When Ga$_{3}$AlN$_{4}$ in P6$_{3}$mc (temperature: 500) is calculated with r2SCAN meta-GGA, the r2SCAN BTE lattice thermal conductivity along c at 500 K is 71.23 W/mK.

When delafossite CuAlO2 in R-3m (temperature: 500) is calculated with r2SCAN meta-GGA, the r2SCAN BTE lattice thermal conductivity along c at 500 K is 35.59 W/mK.